orthorhombic WMoIrCu [#25] by WC -> average DOS within approximately ±0.2 eV of the Fermi level 0.681 states/eV per atom, average band velocity magnitude at EF 4.062 10⁵ m/s
trigonal V4Mo3Ru2 [#164], under 2 GPa by PET-OMAD-S (machine-learned potential) -> atomic volume 14 Å^3/atom
tetragonal strontium orthostannate [#138], (001) plane strained biaxially by +3.6%, remaining dimensions unchanged by DFT (r2SCAN) (remark: doubtful) -> hole eff. mass (directional harmonic avg.) 8.541 m0
VS2 [R3m] by rev-vdW-DF2 -> density 3.851 g/cm3, avg. NN distance rNN 2.342 Å, a-axis lattice constant 3.159 Å, lattice parameter c 34.45 Å, ⟨dNN⟩ (V site, 6-fold coordination) 2.343 Å
rhombohedral Y4HfSi3O14 [#166] by DFT (r2SCAN) -> density 5.888 g/cm3, avg. NN distance rNN 1.911 Å, a-axis lattice constant 6.930 Å, lattice parameter c 17.13 Å, ⟨dNN⟩ (Si site, 6-fold coordination) 1.827 Å
Co3Au3In2 [Pm] by DFT (PBEsol) -> ΔEf 0.1 eV/atom
DyCu2Pb [Fm-3m] by DFT (r2SCAN) -> Debye characteristic temperature from elastic data 176.1 K
Sr3BiO6 [R-3] by OFR2 (remark: doubtful: it includes the strain energy of another functional's geometry) -> ΔEf -2.1 eV/atom
TiPtTe4 [P2/m] by vdW-DF-C09 -> average DOS within approximately ±0.2 eV of the Fermi level 0.604 states/eV per atom
tetragonal CrZn [#129], AFM ↑↓↑↓ by DFT (r2SCAN) -> net spin moment 0.0 μ_B/atom
monoclinic PtRuGeSi [#6] by DFT (PBEsol) -> atomic volume 15 Å^3/atom
hexagonal trifluorosilane [#173], under 8 GPa by DFT-LDA -> atomic volume 9 Å^3/atom
monoclinic Cd4GeSiO8 [#10] by SOGGA11 (remark: doubtful) -> hole eff. mass (directional harmonic avg.) 2.875 m0
cubic Ni3CuO [#221] by BEEF-vdW -> average DOS within approximately ±0.2 eV of the Fermi level 0.965 states/eV per atom, GH 41.12 GPa, aggregate Young's modulus Y (VRH) 113.3 GPa, C11 258.5 GPa, C12 102.3 GPa, C44 25.95 GPa
triclinic Pd4In3Sn3 [#2] by DFT (r2SCAN) -> atomic volume 20 Å^3/atom
rhombohedral RbMoBr6 [#166] by LAK -> net spin moment 0.1 μ_B/atom